{"compound": "gas-phase protolysis WH2Cp2 + HCOOH → WH(HCOO)Cp2 + H2", "method": "transition-state theory with Eckart tunneling on PBE0-D3(BJ)//ωB97X-D3(BJ)", "remark": "the same calculation in ωB97M-V missed its lab check on rates", "log10 of the rate constant in cm³ molecule⁻¹ s⁻¹ (100 °C, high-pressure limit)": -35.3, "log10 of the rate constant in cm³ molecule⁻¹ s⁻¹ (200 °C, high-pressure limit)": -30.8, "log10 of the rate constant in cm³ molecule⁻¹ s⁻¹ (300 °C, high-pressure limit)": -27.8, "log10 of the rate constant in cm³ molecule⁻¹ s⁻¹ (400 °C, high-pressure limit)": -25.6}
{"compound": "the gas-phase reaction Rh(acac)(chd) → Rh(acac) + chd", "system": "acac: acetylacetonato, chd: 1,3-cyclohexadiene", "method": "PBE0-D3(BJ)", "remark": "not checked against measurements; a ground state's spin is unsure", "bond dissociation enthalpy at 298 K [kJ/mol]": 308.4, "reaction entropy at 298 K and 1 bar [J/(mol K)]": 195}
{"compound": "reduced-density amorphous InGaZnO4 (ρ = 5.24 g cm⁻³)", "system": "In atom (neighbours O at 2.05, 2.07, 2.11, 2.15 and 2.17 Å; nearest metal Zn at 3.05 Å; 3.72 Å from the defect) at interstitial H (charge 0; as H on metal; nearest metals Zn at 1.8 Å, In at 2.7 Å, In at 3.0 Å, Zn at 3.4 Å and Zn at 3.5 Å)", "method": "r²SCAN", "remark": "a learned potential made the glass; this method's Ga and In couplings were 30 to 70% too small in two measured radicals; the isotropic part lacks core polarization; this form is never the stable one in HSE06", "isotropic ¹¹⁵In hyperfine coupling [MHz]": -37.9, "principal ¹¹⁵In hyperfine value (smallest in size) [MHz]": -37.3, "principal ¹¹⁵In hyperfine value (middle in size) [MHz]": -37.5, "principal ¹¹⁵In hyperfine value (largest in size) [MHz]": -38.8}
{"compound": "RuAl", "space_group": "Pm-3m", "system": "free-standing 0.75 nm thick (100) film, 5 atomic layers, both faces Al-terminated, with 5.6 F atoms/nm² adsorbed in an ordered layer on the top face", "method": "r²SCAN", "density of states at the Fermi level (per atom of the conductor) [states/(eV atom)]": 0.365}